* the aqueous half-reaction [Cu(C6H5N3)2(H2O)4]²⁺ + e⁻ ⇌ [Cu(C6H5N3)2(H2O)]⁺ + 3 H2O, ligand, in any protonation state: benzotriazole: ωB97M-V/C-PCM//B3LYP-D4 with no outer waters and a literature proton hydration energy (remark: the same calculation in ωB97M-V/SMD missed its lab check) standard half-cell reduction potential versus SHE 0.97 V
* monoclinic ZrO2 (P21/c), Pd dopant on a Zr site (PdZr), total magnetization (μB): 1 for q = +1, 0 for q = 0: DFT-HSE06 (remark: the same atoms are lower as another defect; the host also self-traps holes; such energies were too low in their lab check) E_abs for hole photoemission to the valence band from q = +1 (vertical) 1.69 eV